[G0W0@ωB97X-D3(BJ)//ωB97X-D3(BJ)] gaseous GeMe2(NH2), name: amidodimethylgermanium (remark: not checked against measurements): binding energy of occupied level 13 counted down from the HOMO, degenerate levels counted once = 22.1 eV, binding energy of occupied level 14 counted down from the HOMO, degenerate levels counted once = 22.6 eV, binding energy of occupied level 15 counted down from the HOMO, degenerate levels counted once = 26.2 eV
[ωB97M-V/SMD//B3LYP-D4] fourth transition state in the aqueous cleavage of the Ta-O bond of TaO(OH)2-OTaO(OH)2 (a cluster model of Ta2O5) by H2O2 (keeping its O-O bond), 3 further explicit waters, etchant at 1 mol/L, a path on which the metal first binds the new group; at this point: Ta-O breaks and H transfer: Wiberg bond index of the Ta–O bond to the leaving group = 0.06, charge of the central Ta in Knizia's intrinsic atomic orbital scheme = 1.98 e, IAO partial charge of the leaving oxygen atom = -0.80 e